BiCoO3 in Pnma, #62, (001) surface, 10.6 Å slab | CHGNet 0.3.0 (machine-learned potential) | E_surf: 0.4 J m-2